DFT results

Q: What does r2SCAN meta-GGA give for SrPt2AlSn [P4/nmm]?
A: The states at Fermi level with spin-orbit coupling is 0.58 per eV per atom.

Task: estimate the r2SCAN meta-GGA result for orthorhombic SrRh<sub>5</sub>P<sub>3</sub> [Cmcm].
Answer: field gradient Vzz (Sr) 1.85 ×10²¹ V/m², field gradient's asymmetry (Sr) 0.29, quadrupole coupling size (Sr) 13.7 MHz and highest NQR line (Sr) 2.26 MHz

Q: What does r2SCAN meta-GGA give for HfRh6Sb [P4/mmm]?
A: The states at the Fermi level is 0.56 per eV per atom.

Q: What does r²SCAN+rVV10 give for triclinic PuI<sub>2</sub>F<sub>4</sub> [P-1]?
A: The site moments (Pu) is 3.85 μB.